{"compound": "Mn2O3", "space_group": "C2/m", "system": "double counting: following, kelvin: 600", "method": "PBEsol+DMFT at 600 K", "proportion of states on the magnetic ions at that gap's poorer edge [%]": 66}
{"compound": "MnFeO(PO4)", "space_group": "C2/c, monoclinic", "method": "r²SCAN+U+rVV10", "crystallographic density D_x [g/cm³]": 4.05}
{"compound": "AlSe4S2Br3", "space_group": "P-1, triclinic", "method": "r²SCAN+D4", "crystallographic density D_x [g/cm³]": 3.32, "decomposition energy ΔE_d (compound minus competing phases) [meV/atom]": 34}
{"compound": "NaRuF6", "space_group": "R-3, rhombohedral", "method": "r2SCAN", "V/N [Å³/atom]": 14.5}
{"compound": "Np3O7", "space_group": "P-3m1, trigonal", "method": "the learned potential PET-OMATPES, at its own relaxed structure and not DFT's", "V_0 (MLIP-relaxed structure) [Å³/atom]": 13.65, "MLIP formation energy (MLIP-relaxed structures) [eV atom⁻¹]": -3.333, "MLIP energy above competing phases (MLIP-relaxed structures) [meV/atom]": 131}
{"compound": "Rb2Cd5In3O10", "space_group": "Pm, monoclinic", "method": "r2SCAN", "bulk modulus B [GPa]": 117}
{"compound": "cubic perovskite SrFeO3", "space_group": "Pm-3m, cubic", "method": "r²SCANh", "crystallographic density D_x [g/cm³]": 5.68, "observed": "density = 5.488 g/cm³ (perovskite, from unit-cell volume)"}
{"compound": "Cs2Ni3S2", "space_group": "R-3m", "method": "r2SCAN", "crystallographic density D_x [g/cm³]": 4.20, "decomposition energy ΔE_d (compound minus competing phases) [meV/atom]": 187, "cohesive energy of the solid [eV atom⁻¹]": 3.58, "density of states at the Fermi energy [per eV per atom]": 0.34}